DFT results

r²SCAN-L gives neutral Au on the Ti site in Ti$_{2}$MoAu (Fm$\bar{3}$m) (32-atom cell) a density of electronic states g(E) within roughly 0.4 eV on either side of the Fermi level of 0.809 states/eV per atom.
HSE predicts that a Cd dopant on a Nb site (site 1 of 3) in BaNb$_{7}$O$_{9}$ (P4/mmm) (1 in 14) (remark: doubtful) has a density of electronic states g(E) within roughly 0.4 eV on either side of the Fermi level of 0.156 states/eV per atom.
GGA-PBEsol predicts that C substituting for Si (site 1 of 7) in Sn4Ge5Si7 (Cm) (1 in 14) has a density of electronic states g(E) within roughly 0.4 eV on either side of the Fermi level of 0.118 states/eV per atom.
r²SCAN+D3(BJ) gives a substitutional Pb impurity in hexagonal close-packed Mg (1 in 36) a density of electronic states g(E) within roughly 0.4 eV on either side of the Fermi level of 0.344 states/eV per atom.
HSE gives a P dopant on a S site (site 1 of 3) in Ti$_{4}$PdS$_{8}$ (C2/m) (1 in 16) a density of electronic states g(E) within roughly 0.4 eV on either side of the Fermi level of 0.199 states/eV per atom.
GGA-PBEsol predicts that a Mn dopant on a Nb site in NbW$_{3}$ (P4$_{2}$/mmc) (1 in 8) has a density of electronic states g(E) within roughly 0.4 eV on either side of the Fermi level of 0.631 states/eV per atom.
GGA-PBEsol predicts that Sb substituting for Sn (9-fold site) in Ca3Ni2Sn4 (C2/m) (1 in 16) has a density of electronic states g(E) within roughly 0.4 eV on either side of the Fermi level of 0.596 states/eV per atom.
r²SCAN predicts that a Mg dopant on a Si site in Heusler MnCo$_{2}$Si (1 in 8) has a density of electronic states g(E) within roughly 0.4 eV on either side of the Fermi level of 0.352 states/eV per atom, a spin polarisation in the vicinity of the Fermi level of 74.56 %, a net μ$_{spin}$ per cell of 38.01 μB and a maximum atom-resolved spin moment of 3.160 μB.